First-principles data

| Crystal | Space group | Case | Method | Remark | ⁷Li isotropic hyperfine coupling constant [MHz] | ⁷Li dipolar hyperfine coupling T (A∥ = a_iso + 2T) [MHz] | ⁷Li quadrupolar coupling constant CQ [MHz] | Spin-up minus spin-down electron count in the atom's Voronoi cell [electrons] |
|---|---|---|---|---|---|---|---|---|
| monoclinic InGaZnO4 (indium gallium zinc oxide) | P2/m, #10 | vacancy–Li defect pair (V(O)–Li(Zn)), Ga and Zn ordered in rows, charge 0, spin 1/2, on the O site with 3 In and 1 Zn at a mean 2.12 Å, about Cs symmetry, nucleus: Li with 4 O at 1.91 to 2.00 Å, part of the defect, 3.93 Å from the atom with the most spin | DFT-HSE06 | this charge is never the stable one | 0.37 | 0.76 | -0.15 | 0.043 |